HfTiNiSi2 in I-4m2 by optB86b-vdW (remark: doubtful: it includes the strain energy of another functional's geometry) → heat of formation -0.53 eV atom⁻¹
(10-10)-oriented V₅Cr surface in P6₃/mmc, d_slab = 8.5 Å by HSE12s (remark: doubtful: it includes the strain energy of another functional's geometry) → specific surface energy 2.94 J m-2
CdBi₂ in I4₁22, In on the Cd site, 1 out of 8 by SOGGA → DOS within ~0.4 eV of EF 0.203 states/eV per atom
(100)-oriented In₄GaAs₅ surface in I-4, d_slab = 14.2 Å by HISS → computed minimum direct energy gap 1.478 eV; vs experiment: Ga0.2In0.8As (alloy, F-43m): band gap = 0.51 eV (film, 300 K, direct, epitaxial single crystal on (100) GaAs, n = 1e17 to 1e18 cm-3, electroreflectance)
Fe₅Co₃B₈ in Pm, neutral vacant B site (site 7 of 8), calculated in a cell of 32 atoms by PBEsol → DOS within ~0.4 eV of EF 0.755 states/eV per atom, spin polarization near the Fermi level -54.72 %, net spin magnetisation per cell 13.19 Bohr magnetons, largest single-site spin moment (m_max) 1.669 Bohr magnetons
(001)-oriented pseudobrookite-type Sc₂TiO₅ surface, d_slab = 15.0 Å by HSE06 → average nearest-neighbour interatomic distance 1.942 Å, geometric slab thickness excluding atomic radii 13.21 Å, minimum distance between any two atoms 1.733 Å
CrIr₇ in Fm-3m, Co on the Cr site, 1 out of 4 by r²SCAN+rVV10 (remark: doubtful) → net spin magnetisation per cell 8.037 Bohr magnetons
TiPd₃ in I4/mmm, neutral vacant Pd site (site 1 of 2), supercell size: 32 atoms, chemical potential limit: Pd-rich by r²SCAN+SOC (remark: doubtful: it includes the strain energy of another functional's geometry) → defect formation energy 1.70 eV
Co₂CuAg₄Al in P4mm by EAM (force field) → K0 130 GPa
TaNi₂AlGe₂ in I4mm by r2SCAN (remark: doubtful: the cell and its end members may not have kept one structure) → energy of mixing ΔE_mix (reference states: TaNi₂Al₃ and TaNi₂Ge₃, both in space group P4/mmm) -24.67 meV per atom
potassium chromium disulfide in R3m, neutral O interstitial defect, calculated in a cell of 28 atoms by r²SCAN+rVV10 → net spin magnetisation per cell 21 Bohr magnetons, largest single-site spin moment (m_max) 2.951 Bohr magnetons
(10-10)-oriented Pb₅CdS₆ surface in P-3m1, d_slab = 7.1 Å by HISS+SOC → computed minimum direct energy gap 1.554 eV
(001)-oriented Ni₃Ge₄ surface in C2/m, d_slab = 14.0 Å by r2SCAN → average nearest-neighbour interatomic distance 2.370 Å, geometric slab thickness excluding atomic radii 12.23 Å, minimum distance between any two atoms 2.303 Å
CrNi5 in P-62m by r2SCAN (remark: doubtful) → cell volume per atom 10.9 Å³ per atom
Zr2Sc4CoBi2 in Amm2 by HSE06 → DOS within ~0.4 eV of EF 0.617 states/eV per atom
ScCuGe in P-62m, (10-10) surface, 22.3 Å film by HSE06 (remark: doubtful: it includes the strain energy of another functional's geometry) → specific surface energy 1.77 J m-2
In8NAs7 in R3 by PET-OMat-S (machine-learned potential) → heat of formation -0.05 eV atom⁻¹
Zn₆SeTe₅ in Cm, Hg on the Zn site (site 3 of 6), 1 out of 18 by r2SCAN → a 15.91 Å, lattice constant b 4.282 Å, c-axis length 10.23 Å, average distance from the dopant site to its 4 nearest neighbors 2.765 Å, volumetric strain based on volume per atom 1.293 %
Zr2WMo3 in R-3m by r2SCAN → DOS within ~0.4 eV of EF 0.543 states/eV per atom
HfZr4Se7Te3 in P3m1 by HSE03 → DOS within ~0.4 eV of EF 0.163 states/eV per atom
(11-20)-oriented WRuNiSi₃ surface in R3m, d_slab = 7.8 Å by LDA → vacuum work function 5.02 eV
TaWN in P31m, C on the N site (site 2 of 2), 1 out of 9 by PBEsol → DOS within ~0.4 eV of EF 0.498 states/eV per atom
L21 ScCu₂Al by HSE06 → computed energy band gap 0.00 eV
MnPd₁₄Ag in P4/mmm by PBEsol → DOS within ~0.4 eV of EF 1.395 states/eV per atom, spin polarization near the Fermi level 5.81 %, largest single-site spin moment (m_max) 3.956 Bohr magnetons
ZrRh₆Ge₄ in P-6m2, neutral antisite Rh on the Ge sublattice (9-fold site), calculated in a cell of 33 atoms by vdW-DF2 → DOS within ~0.4 eV of EF 0.668 states/eV per atom
(11-20)-oriented InAlPSb surface in P3m1, d_slab = 6.3 Å by PBEsol+D3(BJ) → E_vac − E_CBM 4.29 eV
nickel aluminate in I4₁/amd by r2SCAN (remark: doubtful: the cells may be in different spin or electronic states, so their differences needn't come from the stated change) → DOS within ~0.4 eV of EF 0.433 states/eV per atom
AuAg4Zn4 in I4/mmm by SevenNet-0 (machine-learned potential) → heat of formation -0.10 eV atom⁻¹
(110)-oriented FeB-type titanium monoboride surface, d_slab = 8.1 Å by LDA → DOS within ~0.2 eV of EF 0.632 states/eV per atom
NbWMo2Si2Ge6 in Imm2 by PBEsol → heat of formation -0.28 eV atom⁻¹
NiSi in Pmmn by SCAN → DOS within ~0.4 eV of EF 0.259 states/eV per atom
(100)-oriented Pb₃Sn₂SeTe₄ surface in Imm2, d_slab = 8.9 Å by HISS → E_vac − E_CBM 3.79 eV